Co/Si-terminated CoSi(100) with adsorbed CH2OH by rev-vdW-DF2 -> net Bader charge of the adsorbate -0.57 e, work function change upon adsorption at one adsorbate per 1.17 nm² -0.38 eV, highest-frequency harmonic mode of the adsorbate 3583 cm⁻¹
Ru(0001) (clean surface), tetrakis(dimethylamido)titanium adsorbed on a full inhibitor layer of aniline (bound by aniline → C6H6N* + ½ H2; 1.9 per nm²), cell footprint 1.57 nm² by transition-state theory on optB88-vdW//r2SCAN+rVV10 (remark: not checked against measurements; with estimated vibrations) -> Arrhenius E_des for intact molecular desorption at 250 °C 0.99 eV, log10 of the first-order rate constant for molecular desorption in s⁻¹ at 150 °C 7.1, log10 of the first-order rate constant for molecular desorption in s⁻¹ at 250 °C 9.3, log10 of the first-order rate constant for molecular desorption in s⁻¹ at 350 °C 10.8
vacuum-separated HfO2 (001) slab containing 6 cation planes and constructed from the tetragonal structure (space group P42/nmc), indexed with a = 3.6 Å, b = 3.6 Å, c = 5.2 Å, clean slab biaxially strained by +3%, symmetry fixed by one-shot HSE06 on r2SCAN+rVV10 orbitals and geometries (remark: not checked against measurements; keeps its phase only while its symmetry is held; the k-mesh can miss a band edge) -> mean ionization potential (IP) of the top and bottom surfaces 8.06 eV, mean electron affinity of the two faces 2.85 eV, theoretical electronic band gap (counting any surface states) 5.22 eV
amorphous SiO2 after drying, with 1.4 free OH/nm² and exposed, strained Si centers, surface Si atom (bonded to 4 O, and to O of the adsorbate; 1.5 Å below the adsorbate-free surface's top heavy atom) beside intact adsorbed SiMe3(OMe), adsorption density 0.69 nm⁻² by r2SCAN+rVV10 (remark: one small patch, and a learned potential made the glass; the surface is metastable, as it has a lower form) -> smallest bond length d(Si–O) 1.70 angstrom, d_max(Si–O) 1.74 angstrom, Si–O bond length to the adsorbate 1.81 angstrom
the reaction CHCHCH* → C2H2* + CH* on Si-terminated CoSi2(111) by optB88-vdW//rev-vdW-DF2 (remark: the same calculation in rev-vdW-DF2 missed its lab check) -> forward activation barrier from the adsorbed reactant 1.34 eV
reaction Al(CH3CH(CH2)CH3)(N(CH3)2)* → Al(N(CH3)2)* + CH3CH(CH2)CH3* on Al/Sc-terminated Al3Sc(111) by harmonic transition-state theory on RPBE//rev-vdW-DF2 (remark: the barrier may be too low, as DFT didn't follow the whole path) -> log10(kf/s⁻¹) at 200 °C -2.6, log10(kf/s⁻¹) at 300 °C 0.0, log10(kf/s⁻¹) at 400 °C 1.9, log10(k_rev/s⁻¹) at 300 °C, per site at unit coverages 2.4
InP (F-43m) with Se replacing 3.12% of the P atoms (6.1×10²⁰ cm⁻³), periodically arranged neutral impurities, cell dimensions from r2SCAN+rVV10 for the undoped crystal, no spin-orbit interaction by r²SCAN (remark: the same calculation in HSE06 missed its lab check) -> theoretical host band gap change from the same number of free electrons alone (jellium countercharge, no dopant atoms) -0.010 eV
bilayer of MoSSe (S-Mo-Se from the bottom) on MoSe2 sliding from AbA BaB to AbA CbC stacking, stacking sequence read from the bottom up, capital letters denote anions, lattice-matched by strain by optB86b-vdW (remark: not checked against measurements; sensitive to the choice of valence shells) -> AbA BaB interlayer binding energy 25.21 meV/Å^2, energy barrier for sliding out of AbA BaB stacking 22.41 meV per unit cell, interlayer sliding barrier per unit area starting from the AbA BaB configuration 2.439 meV/Å^2, sliding energy barrier from AbA CbC stacking 7.04 meV per unit cell, maximum interlayer shear stress for sliding out of AbA BaB stacking 548 MPa